Simulation summary

monoclinic zirconia (P21/c, no. 14), F_{i}–H_{i} pair, charge -1, spin 1/2, about C1 symmetry, nucleus: Zr with 7 O at 2.11 to 2.30 Å and 1 H at 2.43 Å, with the most spin by HSE06 hybrid DFT (remark: hardly checked against measurements for such a metal; this charge is never the stable one; much of the isotropic part may be the PAW potential's error; the isotropic part is numerically unsure by about 3 MHz; the orbital term is left out, and may be large; the isotropic part lacks core polarization) → isotropic ⁹¹Zr HFCC 64.3 MHz